DFT results

| Formula | System | Method | Remark | Result |
|---|---|---|---|---|
| a-InGaZnO (In:Ga:Zn = 1:2:1) | O atom (bonded to 1 In and 2 Ga at 1.83 to 2.21 Å), quenched, defect-free, sample ID 5 | r2SCAN with semicore states | such values missed their lab check; a learned potential made the glass | quadrupole coupling C_Q of ¹⁷O 4.50 MHz |
| amorphous In2O3 | O atom (bonded to 4 In; 3.04 Å from the defect) (the lower in coupling of 2 such) at an O vacancy holding one H (charge +1; as H on metal; the missing O was bonded to 4 In; nearest metals In at 2.0 Å, In at 2.4 Å, In at 2.5 Å, In at 2.6 Å and In at 3.4 Å) | DFT (r2SCAN) | such values missed their lab check; a learned potential made the glass | quadrupole coupling C_Q of ¹⁷O 1.10 MHz; field-gradient asymmetry η 0.64 |